PBEsol on r²SCAN geometries predicts that tungsten impurity atoms dissolved in N1 Nb1 in #187 (Δμi ≤ 0 and vacancy E_f ≥ 0 as the only bounds on the rich limits, no limits from other compounds) (remark: the same calculation in r2SCAN missed its lab check) has an equilibrium activation energy for diffusion by the Nb vacancy mechanism, relative to its most stable site (Nb-rich limit) of 6.86 eV and an equilibrium Ea for Nb-vacancy-assisted diffusion from the ground-state site, N-rich of 4.20 eV.